rev-vdW-DF2//r2SCAN+rVV10 gives the etch step (*O)3Si(OH) + HF(g) + H2O(g) → (*O)2SiF(OH) + *OH + H2O(g) (HF breaking the Si-O back bond, with H2O as the proton's relay) on amorphous SiO2 surface with 1.4 free OH/nm² (initial d(Si-O) = 1.62, 1.63, 1.65, 1.66 Å at the reacting Si, 1.66 Å bond broken, cell area 1.45 nm²) (remark: r2SCAN+rVV10 missed its lab check on barriers; one patch of a glass that a learned potential made; one site of one small amorphous model; other bonds change too; the surface is metastable, as it has a lower form) an effective activation energy E_a,eff (largest rise from any state to any subsequent state, desorption included) of 0.66 eV.